| compound | space group | case | functional | remark | result |
|---|---|---|---|---|---|
| cubic CoSi2 | #225 | F at a vacancy trap on the Si sublattice, F adjacent to 1 Si and 2 Co | RPBE on rescaled r2SCAN geometries | not checked against measurements | binding energy of interstitial F to the vacancy (positive if they attract, without zero-point energy) 1.11 eV; binding energy of interstitial F to the vacancy (positive if they attract, with zero-point energy from r2SCAN) 1.09 eV |
| an O vacancy near the interface of GeO2 on Ge(110) | - | 5.2 Å into the amorphous GeO2 from interface 1, at a site bonded to 2 Ge, Fermi level at the VBM of Ge, against O2 molecules | HSE06 | one site in one model; not checked against measurements | formation energy (charge +2) 5.21 eV; formation energy (charge +1) 4.90 eV; formation energy (charge 0) 3.24 eV |